At the DFT (LDA) level, MnPtGe (P$\bar{6}$m2) (remark: doubtful: it includes the strain energy of another functional's geometry) shows an E$_{form}$ of -0.1 eV per atom.
At the PET-MAD-S 1.6+D3(BJ) (machine-learned potential) level, GeTe$_2$ (P4$_1$2$_1$2) shows an E$_{form}$ of 0.0 eV per atom.
At the PET-MAD-S 1.6 (machine-learned potential) level, Y$_3$Sc$_3$AsS$_5$ (Cm) shows an E$_{form}$ of -2.1 eV per atom.
According to r2SCAN+rVV10, Ti$_3$Pt$_2$NiSi$_3$ (Imm2) has an E$_{form}$ of -1.0 eV per atom.
According to MACE-MPA-0 (machine-learned potential), PdRh2PtAg2 (C2/m) has an E$_{form}$ of 0.1 eV per atom.
According to SevenNet-0 (machine-learned potential), BeHg$_4$S$_5$ (I$\bar{4}$) has an E$_{form}$ of -0.3 eV per atom.
According to DFT (PBEsol), Y$_2$Co$_3$Rh (R$\bar{3}$m) (remark: not the ground state) has an E$_{form}$ of -0.3 eV per atom.
At the DFT (r2SCAN) level, CaAg2Ga (R-3m) shows an E$_{form}$ of -0.2 eV per atom.